At the PBEsol level, Hf2NbVO8F2 (space group Cm) shows a mean atomic volume of 17 Å³ per atom.